Simulation summary

r²SCAN+rVV10 predicts that C12H15NO8S (P2_1, No. 4) has an energy above the hull (EAH) of 269 meV per atom, a cohesive energy per atom of 4.70 eV per atom and a crystal density of 1.62 g/cm^3.
DFT (r2SCAN) predicts that Sr11Ca (P4/mmm, No. 123) has an atomic volume of 55.9 Å³/atom.
r²SCAN+U+rVV10 gives WP5O15 (P2_1/m, No. 11) a mean Bader charge on tungsten atoms of 3.01 e, a mean Bader charge on phosphorus atoms of 3.86 e and a mean Bader charge on oxygen atoms of -1.49 e.
r²SCAN shifted to the HSE06 gap predicts that Rb3Ca2H4F3 (Immm, No. 71) has a long-wavelength refractive index of 1.57, an optical permittivity ε_opt of 2.45, a refractive index at a wavelength of 589 nm of 1.59, a long-wavelength refractive-index anisotropy of 0.012, a Δn(589 nm) of 0.015 and an Abbe number (ν_d) of 30.
r²SCAN with spin–orbit coupling predicts that sillenite Bi25FeO40 (P23, No. 195) has a spin-only magnetisation of 0.05 T.
DFT (r2SCAN) predicts that CuGaAl (P4/nmm, No. 129) has an atomic volume of 15.7 Å³/atom.
DFT (r2SCAN) gives Bi2CdPtO6 (R3, No. 146) a mean Bader charge on bismuth atoms of 1.92 e, a mean Bader charge on cadmium atoms of 1.32 e, a mean Bader charge on platinum atoms of 1.57 e and a mean Bader charge on oxygen atoms of -1.12 e.
DFT (r2SCAN) gives KLiTiO3 (Cmcm) a zz component of the K electric-field-gradient tensor in its principal axis system of 3.62 ×10²¹ V/m², a (V_xx − V_yy)/V_zz at the K site of 0.07, a size of the K NMR quadrupolar coupling C_Q of 5.28 MHz, a highest nuclear quadrupole resonance frequency of potassium of 2.64 MHz, a zz component of the Li electric-field-gradient tensor in its principal axis system of 0.041 ×10²¹ V/m² and a (V_xx − V_yy)/V_zz at the Li site of 0.56.